Computed values

A (100) film of Pd7Cu5 (about 7 Å thick ({10-10} on the underlying hexagonal axes), with Ni for the outermost Cu) was studied in r2SCAN meta-GGA, where its work function Φ equals 4.92 eV.

Fe substituting for Ni (site 3 of 5) in TaMn3Ni12 (P4/mmm) (8.33% Fe) was studied in OFR2, where its density of electronic states g(E) within roughly 0.4 eV on either side of the Fermi level equals 0.830 states/eV per atom, its spin polarization around the Fermi energy equals 5.71 %, its net μ_spin per cell equals 16 Bohr magnetons and its largest local spin magnetic moment μ_spin equals 3.462 Bohr magnetons.